According to MACE-MPA-0 (machine-learned potential), hexagonal Zr6SnBi2 (space group P-62m) has a bulk modulus B of 102 GPa.
According to r2SCAN, alpha-tin(II) sulfide (space group Pnma) has a computed widest gap in the density of states around E_F of 1.181 eV and a computed energy separation between the highest filled and lowest empty states of 1.181 eV. As measured, SnS (Pnma) has a band gap of 1.08 eV (orthorhombic, single crystal, 300 K, indirect, optical absorption).
According to r2SCAN, tetragonal Rh2NiAl3(110) surface (space group P4/mmm) (6.3 Å film) has a D(E) averaged from about 0.2 eV below to about 0.2 eV above E_F of 0.377 states/eV per atom.
According to LDA, orthorhombic FePd3Cu (space group Cmcm) has a D(E) averaged from about 0.2 eV below to about 0.2 eV above E_F of 0.577 states/eV per atom, a spin polarization near E_F of -50.32 % and a maximum site-projected spin moment of 3.254 Bohr magnetons.